HSE06 ΔSCF run on SiO2/4H-SiC structure with polar interfaces, Si atom (bonded to 3 C at 1.83 to 1.88 Å; 3.5 Å from the defect's centre; 0.9 Å into the 4H-SiC from the interface at the Si face (0001) of 4H-SiC) at a C dangling bond (backed by three Si, a C adatom over a second-layer C) with N in place of the C (charge -1; spin moment 1 μB; 0.3 Å into the amorphous SiO2 from the interface at the Si face (0001) of 4H-SiC) in a stack (remark: atoms' shifts narrowly missed their lab check; one small model of the interface; the mean of any spin-split line; its carriers may lie in a trap of the stack's own; atoms move off their sites; the frozen core made Si's shifts 12% too large in test molecules) finished: Si 2p core-level shift relative to the same atom in the defect-free structure = -0.86 eV